- OsRuAl₄ [C2/m]: HSE06 computed band gap 0.8 eV